r2SCAN+SOC predicts that CoRh6Pt5 (Immm) has an orbital magnetic moment of cobalt with spins along the b axis of 0.041 μ_B and a mL(Co) with spins along the c direction of 0.057 μ_B.
r2SCAN+SOC gives Sc8CoPd2 (C2/m) a Co orbital magnetic moment (spin quantization axis along [1 0 0.18]) of 0.044 μ_B.
r2SCAN+SOC gives Y3Co2Pt (P4/mmm) a Pt orbital moment for magnetization along [110] of 0.017 μ_B and a Co orbital moment for magnetization along [110] of 0.058 μ_B.
r2SCAN+SOC gives MnNb2S6 (C2/m) a Mn orbital magnetic moment (spin quantization axis along [−0.01 1 −0.01]) of 0.003 μ_B and a Mn orbital magnetic moment (spin quantization axis along [0.52 0.09 1]) of 0.019 μ_B.
r2SCAN+SOC predicts that FePt2Au (R-3m) has a mL(Pt) with spins along the c direction of 0.066 μ_B, a m_orb(Fe) for M ∥ a of 0.048 μ_B and a m_orb(Pt) for M ∥ a of 0.076 μ_B.
r2SCAN+SOC gives FePd12Sb3 (P4/mmm) a mL(Fe) with spins along the c direction of 0.045 μ_B and a m_orb(Fe) for M ∥ a of 0.074 μ_B.
r2SCAN+SOC predicts that SrFeAgP (P4/nmm) has a Fe orbital moment for magnetization along [1 −1 0] of 0.060 μ_B and a mL(Fe) with spins along the c direction of 0.052 μ_B.
r2SCAN+SOC gives Cr3Rh2Ir3 (Immm) a mL(Rh) with spins along the c direction of 0.023 μ_B and an orbital magnetic moment of rhodium with spins along the b axis of 0.031 μ_B.
r2SCAN+SOC predicts that TiVIn2 (P4/mmm) has a mL(Ti) with spins along the c direction of -0.023 μ_B and a m_orb(Ti) for M ∥ a of -0.033 μ_B.
r2SCAN+SOC gives Zr2FeSi (Amm2) a mL(Fe) with spins along the c direction of 0.045 μ_B and an orbital magnetic moment of iron with spins along the b axis of 0.047 μ_B.
r2SCAN+SOC gives V15Mn (Cmmm) a m_orb(Mn) for M ∥ a of 0.009 μ_B and a mL(Mn) with spins along the c direction of 0.009 μ_B.
r2SCAN+SOC gives La2MnCuAs2O2 (P-4m2) a mL(Mn) with spins along the c direction of 0.016 μ_B, a mL(As) with spins along the c direction of 0.005 μ_B, a m_orb(Mn) for M ∥ a of 0.018 μ_B and a m_orb(As) for M ∥ a of 0.007 μ_B.